First-principles data

crystal; case; theory; remark; result
amorphous phase of InGaZnO4 (270 K/ps quench); "O atom (neighbours Zn at 1.92 Å (which has 4 O), Zn at 1.95 Å (4 O), Zn at 1.99 Å (4 O), Zn at 2.03 Å (4 O); 3.13 Å from the defect) at an O vacancy (charge +2; the missing O was bonded to 2 In and 2 Zn; nearest metals In at 2.2 Å, In at 2.4 Å, Zn at 2.7 Å, Zn at 2.9 Å and Zn at 3.1 Å)"; r2SCAN meta-GGA; "such values missed their lab check; a learned potential made the glass"; "¹⁷O QCC (C_Q) 1.02 MHz; EFG tensor asymmetry 0.56"
the gas-phase oxidative addition CoCp(CO) + H2O → CoHCp(OH)(CO); -; PW6B95-D3(BJ)//ωB97X-D3(BJ); the same calculation in ωB97M-V missed its lab check on activation energies; ΔH‡(298 K) relative to separated reactants on the singlet surface 113.8 kJ mol⁻¹
antipolar orthorhombic (Pbca) HfO2 with Zr on 25% of the cation sites; stress-free, one quasi-random Hf24Zr8O64 cell; DFT (PBEsol); -; "shortest lattice parameter of the pseudocubic cell 4.999 Å; middle pseudocubic lattice parameter 5.052 Å; longest pseudocubic axis 5.226 Å"
α-Al2O3(0001), hydroxylated, 15.3 bridging OH groups/nm²; reaction O-H* + WF6 → O-WF5* + HF (first ligand exchange), periodic surface cell, 1.37 nm²; transition-state theory on r2SCAN+rVV10; "this method missed its lab check on barriers; the products lie above the transition state"; "log10 of the rate coefficient in s⁻¹ for the barrier crossing out of an intermediate at 100 °C 7.0; log10 of the rate coefficient in s⁻¹ for the barrier crossing out of an intermediate at 200 °C 8.4; log10 of the rate coefficient in s⁻¹ for the barrier crossing out of an intermediate at 300 °C 9.3; log10 of the rate coefficient in s⁻¹ for the barrier crossing out of an intermediate at 400 °C 10.0"
clean (010)-oriented NiSi surface (Pnma convention, b shorter than a and c); C atom (bonded to H and 2 C, and to Si of the surface) of intact adsorbed CoCp(CO)2, surface concentration Γ = 0.89 nm⁻²; r2SCAN on r2SCAN+rVV10 geometries; "the thin slab distorts; the surface is metastable, as it has a lower form; partly dissociated, with a bond stretched by over 18%; a bond of the surface opens"; "ground-state partial charge on C from Bader analysis -0.58 e; Bader charge of C with the core hole (hole charge included) -1.29 e; adsorbate Bader electron gain in the core-hole state (overstates charge transfer) 0.72"
2H-MoTe2 (space group P63/mmc) with As replacing 2.08% of the Te atoms (5.4×10²⁰ cm⁻³); bulk layered material, ordered neutral dopants, lattice constants fixed at pristine r2SCAN+rVV10 values, SOC neglected; TASK on r2SCAN+rVV10 geometries; not checked against measurements; free holes per dopant 1
carbon-doped oxide (SiCOH) with one CH3 for every three Si (amorphous Si30C10O55H30 model); one triplet O2 molecule, at the migration bottleneck of one glass model, centred 1.83 Å from the nearest atom before gas insertion, tightest contact 2.46 Å from guest O to host H; r2SCAN on r2SCAN+rVV10 geometries; "not checked against measurements; the glass is a bond-switching model; the search can miss sites where the gas takes an electron or reacts"; "activation energy for permeation, from the gas phase to the top of the easiest path through the glass 0.11 eV; energy barrier for diffusion along the easiest path through the glass (highest point minus lowest-energy site) 0.18 eV"
gaseous NiS⁺; quartet, cation of: nickel monosulfide; r2SCAN-D4//ωB97X-D3(BJ); the doublet is spin-contaminated, so the true gap may differ much; doublet-state electronic energy with respect to the quartet state 0.21 eV